Relaxed structures from a DFT study of interstitial Cu near the interface of SiO2 on Si3N4

They can include metastable forms and reference structures, such as a clean host or a free molecule. Learned potentials proposed many of the starting structures, and made any amorphous part.

A periodic cell (CuH11N81O75Si97, net moment 1 μB), relaxed in r2SCAN:
265
Lattice="11.3 0 0 0 11.3 0 0.0291 0.0511 25.4063" pbc="T T T"
O 6.309 10.151 0.142
Si 6.87 8.627 0.232
N 1.787 6.475 0.337
Si 3.217 9.741 0.31
O 10.493 10.595 0.334
O 8.987 5.903 0.368
N 10.715 7.885 0.44
Si 9.628 2.25 0.689
O 4.985 5.937 0.804
N 4.184 8.374 0.816
O 11.086 2.94 0.928
N 1.675 9.278 0.876
Si 1.153 2.008 1.056
Si 6.113 4.811 1.096
N 3.78 11.155 1.093
N 8.306 3.103 1.296
Si 3.473 3.831 1.328
Si 5.514 10.921 1.286
Si 10.006 6.619 1.403
N 6.266 1.05 1.622
O 2.554 2.537 1.67
N 5.081 3.522 1.738
N 9.259 0.871 1.841
N 6.636 7.973 1.823
Si 10.616 11.128 1.897
N 11.201 5.508 1.996
Si 1.522 6.134 1.96
Si 7.775 1.604 2.084
N 0.676 0.882 2.224
N 2.71 4.965 2.337
N 7.106 5.29 2.439
Si 5.036 8.421 2.372
Si 1.306 9.195 2.576
Si 5.517 2.166 2.733
Si 8.037 3.901 2.805
N 5.211 10.059 2.803
N 9.153 7.111 2.899
H 10.274 9.049 2.949
N 10.984 9.771 2.864
Si 3.761 11.022 2.89
Si 7.397 6.933 2.953
N 1.478 7.544 3.073
N 7.074 2.557 3.42
Si 10.981 4.616 3.451
H 3.629 6.889 3.465
N 2.387 10.183 3.514
N 4.307 1.268 3.64
N 0.88 3.427 3.744
N 9.493 3.847 3.738
N 4.411 7.486 3.686
Si 0.709 1.696 3.835
Si 2.384 4.245 3.854
H 9.721 1.855 4.092
N 10.465 1.28 4.455
Si 9.661 6.719 4.537
N 11.165 5.995 4.64
N 6.831 7.384 4.585
N 2.422 5.671 4.738
Si 1.345 6.92 4.725
N 1.958 1.14 4.912
N 3.436 3.523 4.997
Si 3.524 1.86 5.113
N 8.443 5.551 5.121
Si 1.894 10.712 5.101
H 7.416 2.457 5.212
Si 5.246 7.207 5.16
Si 9.034 4.015 5.459
N 0.329 10.401 5.675
Si 10.284 0.303 5.784
Si 7.79 6.843 5.928
N 9.272 7.775 5.854
N 8.07 2.702 5.966
Si 3.313 4.986 5.966
N 4.874 5.662 6.025
N 1.852 7.698 6.217
N 3.076 10.138 6.239
N 8.921 10.676 6.279
H 10.865 4.985 6.37
H 5.559 10.673 6.412
N 5.066 8.271 6.56
N 4.178 1.53 6.691
N 10.184 4.289 6.655
Si 3.356 8.518 6.801
Si 9.298 9.078 6.902
Si 4.288 11.125 6.969
N 10.742 0.847 7.316
N 2.283 5.163 7.379
Si 5.799 5.266 7.438
N 7.01 6.549 7.406
Si 0.364 10.633 7.381
Si 7.474 2.482 7.556
N 6.068 3.537 7.655
Si 1.827 6.788 7.746
N 7.7 9.156 7.756
Si 7.987 10.891 7.757
N 6.802 0.863 7.924
Si 6.332 8.131 7.862
N 10.764 9.282 7.959
Si 4.679 2.544 8.094
N 1.638 0.2 8.155
Si 10.258 3.788 8.248
N 0.592 3.15 8.279
N 3.167 7.683 8.33
Si 0.537 1.486 8.416
N 8.932 2.708 8.514
Si 1.962 4.057 8.639
N 4.225 10.835 8.699
N 3.271 3.082 8.892
N 4.906 5.537 8.856
N 0.584 6.944 8.951
Si 5.669 0.364 9.243
N 8.884 11.164 9.198
Si 0.241 8.6 9.31
Si 4.298 7.01 9.448
Si 2.603 10.957 9.442
N 5.618 8.141 9.473
Si 9.409 1.462 9.603
N 10.222 4.849 9.596
H 5.277 4.977 9.616
N 5.105 1.853 9.718
N 1.699 9.539 9.879
N 11.094 1.265 9.981
H 9.369 4.828 10.134
N 1.709 4.822 10.175
Si 0.246 5.732 10.213
N 6.473 10.642 10.307
Si 3.575 2.289 10.427
N 2.423 0.983 10.68
Si 8.058 11.173 10.687
N 10.902 8.682 10.901
Si 5.866 9.135 10.852
N 8.44 1.575 10.998
N 3.862 6.491 11.043
H 8.793 7.046 11.056
Si 0.656 0.856 11.383
Si 2.928 5.016 11.361
Si 1.175 9.207 11.476
N 3.679 3.473 11.72
N 11.164 6.245 11.849
Si 9.973 7.538 11.78
O 7.039 8.736 11.942
N 4.463 9.18 11.919
N 8.708 10.747 12.243
Si 3.764 7.639 12.325
N 0.95 10.672 12.289
N 2.034 8.006 12.412
Si 9.086 1.162 12.507
N 10.786 1.59 12.607
O 2.232 5.406 12.791
O 5.623 4.743 12.933
Si 1.15 6.605 12.945
Si 7.436 9.936 13.012
N 6.089 11.066 13.045
Si 4.544 3.54 13.259
N 9.625 8.162 13.337
Si 4.608 10.251 13.324
H 10.191 8.984 13.529
O 3.261 11.137 13.54
O 5.426 2.248 13.605
O 8.055 1.623 13.702
N 4.662 7.053 13.759
Si 1.7 10.744 13.816
Si 6.02 5.966 13.919
O 7.469 6.754 13.906
Si 6.515 1.143 13.975
Si 0.126 1.887 14.139
O 1.231 3.057 14.165
O 0.835 6.868 14.527
Si 8.423 7.946 14.536
O 0.902 0.553 14.645
O 3.622 3.749 14.625
O 1.525 9.417 14.691
N 7.573 9.443 14.662
N 4.846 9.548 14.908
O 10.284 2.224 15.211
O 6.203 5.162 15.329
Si 4.52 7.918 15.252
Si 2.263 3.281 15.41
O 6.389 0.528 15.49
Si 1.532 8.008 15.467
Si 6.286 10.186 15.644
O 3.053 7.616 15.844
O 9.124 7.772 15.981
O 2.438 1.864 16.238
O 5.641 7.404 16.335
O 1.522 4.347 16.439
Si 6.336 5.972 16.719
Si 10.248 1.999 16.805
O 10.501 5.776 16.817
O 0.814 8.226 16.89
O 8.749 1.552 17.138
Si 9.312 6.781 17.242
O 0.087 0.959 17.263
O 7.83 6.099 17.345
O 6.164 9.947 17.254
Si 1.695 0.891 17.363
Si 0.216 4.657 17.396
O 1.972 10.567 17.473
O 10.586 3.358 17.578
O 5.467 5.139 17.756
Si 1.219 9.25 18.096
O 4.682 2.788 18.361
Si 7.972 1.789 18.526
O 7.275 3.252 18.573
Si 5.838 10.764 18.622
O 6.836 0.7 18.703
O 2.263 1.565 18.728
Si 5.798 3.907 18.733
O 9.696 7.489 18.667
O 11.094 9.706 18.732
O 4.38 0.152 18.756
O 0.62 5.112 18.88
Si 3.83 1.637 19.124
O 2.091 8.402 19.198
Si 9.992 8.835 19.541
O 9.055 1.494 19.68
O 8.567 9.548 19.774
O 6.039 9.834 19.942
O 5.73 4.602 20.184
O 3.82 6.539 20.193
Si 0.739 4.948 20.482
Si 2.503 7.461 20.474
O 3.937 2.1 20.667
O 1.85 3.795 20.704
O 1.307 6.427 20.925
Si 7.379 9.824 20.859
Si 4.821 5.596 21.08
O 10.636 8.758 21.058
Si 8.977 0.987 21.213
O 10.643 4.473 21.233
Si 3.132 3.223 21.507
O 7.691 11.306 21.487
O 10.276 0.086 21.554
O 2.886 8.443 21.72
O 8.947 2.389 22.017
O 3.981 4.528 21.974
O 5.753 6.547 21.967
O 7.275 8.694 22.016
Si 10.875 10.005 22.124
O 1.157 10.292 22.346
Si 10.026 3.529 22.455
Cu 10.57 6.86 22.672
O 2.644 2.424 22.798
Si 6.78 7.392 22.873
O 11.267 2.661 23.002
Si 2.217 9.229 22.957
O 8.037 6.438 23.264
O 10.15 9.537 23.489
Si 1.397 2.906 23.676
O 9.275 4.26 23.701
O 1.456 4.584 23.743
O 1.287 8.192 23.797
O 3.664 6.544 24.002
O 3.246 9.846 24.059
Si 8.321 5.34 24.442
N 6.093 7.79 24.39
Si 2.527 5.495 24.572
H 9.525 1.798 24.732
O 1.501 1.847 24.903
O 6.902 4.762 25.035
Si 4.687 7.169 25.136
Si 9.959 9.281 25.078
O 3.358 4.242 25.186
O 8.436 8.878 25.296
Si 1.07 7.999 25.385

A periodic cell (CuH11N81O75Si97, charge +3), relaxed in r2SCAN:
265
Lattice="11.3 0 0 0 11.3 0 0.0291 0.0511 25.4063" pbc="T T T"
O 6.291 10.13 0.128
Si 6.872 8.618 0.242
N 1.798 6.46 0.324
Si 3.215 9.714 0.312
O 10.521 10.59 0.299
O 8.987 5.901 0.386
N 10.713 7.849 0.409
Si 9.638 2.249 0.663
O 4.989 5.916 0.789
N 4.188 8.351 0.815
O 11.08 2.955 0.942
N 1.666 9.255 0.855
Si 1.15 2.02 1.05
Si 6.12 4.791 1.07
N 3.769 11.134 1.083
N 8.297 3.085 1.254
Si 3.482 3.816 1.316
Si 5.503 10.905 1.27
Si 10.014 6.606 1.415
N 6.257 1.032 1.599
O 2.555 2.531 1.672
N 5.091 3.505 1.719
N 9.265 0.862 1.81
N 6.637 7.961 1.838
Si 10.626 11.124 1.866
Si 7.769 1.579 2.04
N 11.215 5.509 1.996
Si 1.541 6.125 1.952
N 0.673 0.883 2.212
N 2.727 4.958 2.33
N 7.111 5.268 2.426
Si 5.033 8.406 2.373
Si 1.302 9.184 2.564
Si 5.52 2.147 2.717
Si 8.036 3.87 2.761
N 10.978 9.763 2.836
N 5.202 10.047 2.796
Si 7.404 6.905 2.934
N 9.155 7.081 2.926
H 10.259 9.055 2.944
Si 3.754 11.015 2.88
N 1.488 7.536 3.063
N 7.088 2.53 3.393
Si 10.985 4.619 3.443
H 3.663 6.842 3.456
N 2.38 10.175 3.5
N 4.306 1.258 3.63
N 0.878 3.429 3.743
N 9.478 3.87 3.715
N 4.427 7.46 3.691
Si 0.707 1.697 3.821
Si 2.391 4.237 3.844
H 9.682 1.695 3.956
N 10.46 1.293 4.45
N 11.179 5.992 4.65
Si 9.686 6.732 4.562
N 6.853 7.264 4.61
N 2.434 5.665 4.731
Si 1.361 6.917 4.713
N 1.951 1.136 4.902
N 3.432 3.512 4.997
Si 3.524 1.848 5.103
Si 1.889 10.708 5.082
H 7.398 2.411 5.199
Si 5.242 7.143 5.164
N 8.523 5.532 5.258
Si 9.043 3.925 5.42
N 0.325 10.39 5.664
Si 10.279 0.294 5.763
N 9.268 7.79 5.866
N 8.046 2.666 5.956
Si 3.299 4.965 5.968
N 4.864 5.642 6.048
Si 7.812 6.839 5.993
N 1.852 7.698 6.208
N 3.076 10.14 6.228
H 10.923 4.895 6.303
N 8.916 10.683 6.287
H 5.552 10.627 6.444
N 10.226 4.218 6.611
N 5.06 8.226 6.562
N 4.182 1.519 6.683
Si 3.339 8.527 6.786
Si 9.301 9.093 6.92
Si 4.282 11.121 6.98
N 10.751 0.861 7.281
N 2.261 5.166 7.372
N 7.002 6.544 7.445
Si 0.371 10.637 7.366
Si 5.789 5.255 7.472
Si 7.448 2.476 7.554
N 6.051 3.532 7.656
Si 1.81 6.795 7.739
N 7.698 9.158 7.763
Si 7.976 10.898 7.764
N 6.792 0.86 7.933
Si 6.342 8.127 7.908
N 10.759 9.304 7.963
Si 4.656 2.537 8.095
N 1.627 0.206 8.158
N 0.547 3.174 8.28
Si 10.214 3.812 8.261
N 3.164 7.694 8.325
Si 0.518 1.486 8.408
N 8.906 2.726 8.507
Si 1.952 4.076 8.648
N 4.21 10.834 8.705
N 3.238 3.072 8.88
N 4.882 5.538 8.872
N 0.575 6.957 8.938
N 8.878 11.189 9.203
Si 5.652 0.364 9.26
Si 0.233 8.61 9.315
Si 4.289 7.015 9.475
N 5.608 8.146 9.491
Si 2.596 10.97 9.451
Si 9.382 1.496 9.621
N 10.184 4.9 9.569
H 5.225 4.966 9.638
N 5.081 1.857 9.714
N 1.7 9.535 9.873
N 11.081 1.294 9.968
H 9.329 4.898 10.109
N 1.682 4.826 10.174
Si 0.227 5.755 10.214
N 6.469 10.642 10.304
Si 3.558 2.301 10.438
N 2.4 0.997 10.678
Si 8.045 11.184 10.707
N 10.899 8.693 10.9
Si 5.858 9.144 10.88
N 8.421 1.593 11.008
H 8.776 7.074 11.043
N 3.831 6.5 11.051
Si 0.641 0.872 11.398
Si 2.904 5.019 11.378
Si 1.171 9.21 11.488
N 3.663 3.484 11.718
N 11.146 6.266 11.838
Si 9.947 7.558 11.787
O 7.041 8.748 11.949
N 4.451 9.186 11.927
N 8.705 10.763 12.249
Si 3.753 7.646 12.346
N 0.946 10.683 12.28
N 2.019 8.009 12.416
Si 9.076 1.179 12.524
N 10.78 1.613 12.602
O 2.197 5.406 12.795
O 5.604 4.759 12.929
Si 1.127 6.613 12.957
Si 7.434 9.945 13.03
N 6.085 11.072 13.047
Si 4.54 3.55 13.268
N 9.609 8.174 13.341
Si 4.603 10.261 13.34
O 3.249 11.14 13.536
O 5.417 2.252 13.592
H 10.195 8.976 13.557
O 8.047 1.636 13.711
N 4.641 7.061 13.77
Si 1.69 10.756 13.822
Si 6.006 5.972 13.927
O 7.451 6.766 13.908
Si 6.505 1.152 13.985
Si 0.121 1.909 14.145
O 1.232 3.07 14.165
O 0.809 6.881 14.532
Si 8.409 7.948 14.545
O 0.885 0.565 14.637
O 3.617 3.759 14.626
O 1.499 9.424 14.684
N 7.568 9.451 14.673
N 4.84 9.555 14.917
O 10.283 2.243 15.22
O 6.185 5.167 15.334
Si 4.502 7.927 15.267
Si 2.263 3.287 15.414
O 6.378 0.536 15.496
Si 1.509 8.021 15.472
Si 6.282 10.194 15.656
O 3.029 7.635 15.852
O 9.124 7.769 15.982
O 2.433 1.867 16.24
O 5.621 7.409 16.346
O 1.522 4.355 16.445
Si 6.317 5.976 16.726
Si 10.254 1.998 16.813
O 10.496 5.779 16.847
O 0.786 8.245 16.896
O 8.761 1.537 17.149
Si 9.293 6.777 17.242
O 0.09 0.951 17.265
O 6.171 9.947 17.263
Si 1.698 0.897 17.37
Si 0.217 4.654 17.396
O 7.814 6.104 17.35
O 1.978 10.569 17.487
O 10.602 3.351 17.603
O 5.455 5.144 17.77
Si 1.225 9.256 18.096
O 4.686 2.785 18.367
Si 7.972 1.788 18.525
O 7.283 3.254 18.557
Si 5.839 10.765 18.626
O 6.843 0.697 18.725
O 2.266 1.571 18.736
Si 5.805 3.902 18.725
O 9.668 7.5 18.676
O 4.379 0.146 18.759
O 11.125 9.702 18.803
O 0.635 5.121 18.89
Si 3.837 1.632 19.123
O 2.103 8.372 19.183
Si 9.969 8.844 19.529
O 9.051 1.515 19.699
O 8.587 9.602 19.812
O 6.04 9.833 19.951
O 5.757 4.585 20.189
O 3.84 6.519 20.22
Si 2.552 7.467 20.449
Si 0.769 4.922 20.469
O 3.95 2.087 20.673
O 1.869 3.79 20.728
Si 7.368 9.86 20.874
O 1.309 6.436 20.963
Si 4.869 5.577 21.093
O 10.59 8.715 21.097
Si 8.945 1.023 21.228
O 10.684 4.622 21.332
O 7.663 0.044 21.512
Si 3.173 3.214 21.515
O 10.229 0.094 21.609
O 2.873 8.443 21.711
O 8.954 2.442 22.022
O 4.007 4.527 21.987
O 5.819 6.522 21.979
O 7.295 8.718 22.028
Si 10.827 10.019 22.148
Cu 11.23 7.161 22.286
O 1.113 10.264 22.37
Si 10.047 3.557 22.463
O 2.675 2.441 22.82
Si 6.828 7.402 22.872
Si 2.194 9.208 22.945
O 11.295 2.676 22.956
O 8.14 6.506 23.28
O 10.141 9.419 23.487
Si 1.41 2.926 23.662
O 9.368 4.35 23.709
O 1.449 4.624 23.719
O 1.234 8.1 23.74
O 3.677 6.544 23.991
O 3.206 9.782 24.063
Si 8.333 5.364 24.443
N 6.126 7.764 24.397
Si 2.554 5.485 24.563
H 9.563 1.806 24.7
O 1.481 1.875 24.896
O 6.916 4.771 25.004
Si 4.708 7.156 25.125
Si 9.957 9.27 25.094
O 3.352 4.216 25.171
Si 1.071 7.972 25.379
O 8.444 8.894 25.363

A periodic cell (CuH11N81O75Si97, charge +4, net moment 1 μB), relaxed in r2SCAN:
265
Lattice="11.3 0 0 0 11.3 0 0.0291 0.0511 25.4063" pbc="T T T"
O 6.294 10.132 0.122
Si 6.875 8.621 0.232
N 1.803 6.462 0.32
Si 3.216 9.719 0.306
O 10.522 10.59 0.295
O 8.985 5.903 0.389
N 10.717 7.85 0.409
Si 9.647 2.252 0.661
O 4.987 5.922 0.788
N 4.191 8.356 0.806
N 1.667 9.256 0.852
O 11.081 2.963 0.955
Si 1.15 2.025 1.051
Si 6.115 4.795 1.064
N 3.767 11.138 1.079
N 8.297 3.081 1.24
Si 3.482 3.817 1.312
Si 5.502 10.907 1.26
Si 10.019 6.604 1.409
N 6.255 1.034 1.591
O 2.555 2.534 1.675
N 5.091 3.509 1.717
N 9.271 0.864 1.82
N 6.644 7.966 1.833
Si 1.547 6.127 1.946
Si 10.63 11.123 1.858
Si 7.768 1.577 2.028
N 11.221 5.513 1.994
N 0.67 0.888 2.215
N 2.732 4.961 2.33
N 7.112 5.267 2.421
Si 5.04 8.413 2.356
Si 1.305 9.185 2.559
Si 5.521 2.15 2.709
Si 8.036 3.867 2.743
N 10.981 9.766 2.838
N 5.204 10.05 2.791
Si 7.409 6.904 2.921
N 9.158 7.073 2.931
H 10.263 9.055 2.933
Si 3.757 11.018 2.872
N 1.493 7.538 3.063
N 7.092 2.53 3.384
Si 10.99 4.619 3.435
H 3.639 6.879 3.444
N 2.382 10.178 3.499
N 4.307 1.263 3.626
N 9.477 3.878 3.702
N 4.438 7.452 3.67
Si 0.707 1.703 3.821
N 0.884 3.436 3.752
Si 2.4 4.244 3.843
H 9.686 1.559 3.862
N 10.457 1.313 4.462
Si 9.696 6.735 4.562
N 6.864 7.239 4.608
N 2.444 5.674 4.732
N 11.183 5.989 4.652
Si 1.36 6.918 4.708
N 1.95 1.143 4.905
N 3.44 3.518 5.006
Si 3.53 1.849 5.099
Si 5.251 7.113 5.123
Si 1.891 10.718 5.075
H 7.403 2.372 5.186
N 8.545 5.511 5.299
Si 9.042 3.883 5.395
N 0.328 10.397 5.671
Si 10.276 0.292 5.761
N 8.046 2.637 5.947
N 9.27 7.785 5.871
Si 3.288 4.966 5.976
Si 7.815 6.838 5.999
N 4.857 5.663 6.067
N 1.834 7.701 6.209
N 3.076 10.141 6.225
H 10.918 4.891 6.278
N 8.92 10.68 6.295
H 5.543 10.56 6.471
N 10.205 4.237 6.602
N 5.043 8.199 6.559
N 4.193 1.505 6.675
Si 3.301 8.532 6.779
Si 9.314 9.091 6.926
Si 4.28 11.115 6.992
N 10.749 0.854 7.284
N 2.262 5.169 7.375
Si 0.371 10.631 7.378
Si 7.447 2.461 7.548
Si 5.794 5.249 7.487
N 7.002 6.545 7.454
N 6.053 3.529 7.645
Si 1.807 6.788 7.739
N 7.709 9.157 7.77
Si 7.983 10.903 7.779
N 6.781 0.851 7.921
Si 6.381 8.116 7.958
N 10.767 9.293 7.964
Si 4.655 2.532 8.09
N 1.624 0.211 8.158
N 0.544 3.181 8.24
Si 10.214 3.813 8.266
N 3.184 7.683 8.306
Si 0.52 1.498 8.422
N 8.911 2.715 8.497
Si 1.943 4.07 8.644
N 4.207 10.831 8.712
N 3.236 3.071 8.869
N 4.888 5.533 8.881
N 0.59 6.958 8.948
N 8.882 11.19 9.208
Si 5.652 0.365 9.261
Si 0.241 8.612 9.324
Si 4.293 7.008 9.484
N 5.614 8.14 9.506
Si 2.591 10.974 9.46
Si 9.385 1.494 9.631
N 10.181 4.908 9.563
H 5.216 4.954 9.648
N 5.082 1.86 9.707
N 1.709 9.532 9.873
N 11.082 1.312 9.976
H 9.328 4.902 10.107
N 1.676 4.814 10.175
Si 0.228 5.751 10.221
N 6.47 10.644 10.308
Si 3.557 2.303 10.435
N 2.402 1.001 10.676
Si 8.05 11.188 10.71
N 10.899 8.698 10.902
Si 5.857 9.15 10.893
N 8.421 1.596 11.013
H 8.776 7.082 11.044
N 3.823 6.502 11.051
Si 0.637 0.883 11.403
Si 2.897 5.016 11.379
Si 1.171 9.219 11.491
N 3.663 3.486 11.714
N 11.143 6.265 11.841
Si 9.949 7.562 11.786
N 4.446 9.189 11.927
O 7.039 8.747 11.954
Si 3.742 7.649 12.346
N 0.947 10.692 12.281
N 8.701 10.767 12.257
N 2.014 8.014 12.42
Si 9.074 1.186 12.531
N 10.777 1.618 12.608
O 2.199 5.412 12.797
O 5.598 4.761 12.928
Si 1.122 6.614 12.96
Si 7.434 9.944 13.032
N 6.082 11.071 13.049
Si 4.534 3.551 13.269
N 9.606 8.178 13.342
Si 4.595 10.265 13.333
O 5.412 2.25 13.585
H 10.209 8.964 13.574
O 3.245 11.135 13.559
O 8.042 1.639 13.717
N 4.646 7.066 13.769
Si 1.677 10.76 13.828
Si 6.01 5.967 13.928
O 7.45 6.768 13.903
Si 6.502 1.158 13.986
Si 0.118 1.919 14.152
O 1.233 3.077 14.166
O 0.802 6.881 14.534
Si 8.412 7.94 14.548
O 0.879 0.572 14.641
O 3.617 3.763 14.626
O 1.477 9.427 14.685
N 7.553 9.44 14.677
N 4.851 9.546 14.91
O 10.28 2.256 15.224
O 6.189 5.167 15.334
Si 4.498 7.913 15.274
Si 2.262 3.291 15.419
O 6.37 0.535 15.494
Si 1.495 8.026 15.475
Si 6.286 10.198 15.67
O 3.021 7.648 15.847
O 9.123 7.769 15.984
O 2.432 1.871 16.242
O 5.617 7.403 16.35
O 1.524 4.36 16.448
Si 6.318 5.97 16.731
Si 10.253 2.003 16.818
O 10.497 5.78 16.851
O 0.78 8.247 16.901
O 8.759 1.541 17.149
Si 9.293 6.775 17.246
O 0.087 0.952 17.264
O 6.157 9.945 17.269
Si 1.695 0.901 17.372
Si 0.219 4.656 17.4
O 7.813 6.104 17.352
O 1.977 10.572 17.484
O 10.605 3.353 17.612
O 5.45 5.14 17.769
Si 1.225 9.261 18.096
O 4.681 2.781 18.367
Si 7.969 1.789 18.525
O 7.278 3.253 18.557
Si 5.833 10.767 18.637
O 6.842 0.694 18.721
O 2.261 1.571 18.74
Si 5.8 3.898 18.726
O 9.666 7.504 18.678
O 4.373 0.144 18.769
O 11.127 9.707 18.809
O 0.637 5.129 18.895
Si 3.831 1.632 19.127
O 2.104 8.374 19.18
Si 9.968 8.848 19.525
O 9.047 1.516 19.7
O 8.591 9.609 19.82
O 6.041 9.831 19.956
O 5.751 4.582 20.189
O 3.831 6.513 20.224
Si 2.555 7.473 20.446
Si 0.768 4.923 20.472
O 3.948 2.09 20.677
O 1.871 3.798 20.737
Si 7.368 9.864 20.879
O 1.299 6.448 20.972
Si 4.869 5.575 21.095
O 10.595 8.713 21.1
Si 8.938 1.029 21.229
O 10.684 4.641 21.344
O 7.659 0.049 21.516
Si 3.176 3.216 21.521
O 10.223 0.099 21.614
O 2.873 8.449 21.707
O 8.952 2.45 22.022
O 4.009 4.528 21.996
O 5.821 6.524 21.974
O 7.304 8.72 22.031
Si 10.828 10.029 22.148
Cu 11.226 7.171 22.248
O 1.113 10.27 22.369
Si 10.045 3.561 22.465
O 2.676 2.443 22.825
Si 6.832 7.402 22.867
Si 2.196 9.214 22.94
O 11.294 2.679 22.952
O 8.147 6.508 23.279
O 10.149 9.406 23.483
Si 1.408 2.928 23.659
O 9.372 4.35 23.718
O 1.446 4.628 23.718
O 1.233 8.098 23.731
O 3.678 6.546 23.985
O 3.205 9.786 24.06
Si 8.333 5.366 24.442
N 6.13 7.763 24.393
Si 2.558 5.485 24.556
H 9.585 1.793 24.702
O 1.472 1.879 24.897
O 6.914 4.776 25.002
Si 4.71 7.158 25.116
Si 9.96 9.268 25.09
O 3.352 4.216 25.169
Si 1.075 7.972 25.373
O 8.448 8.895 25.36
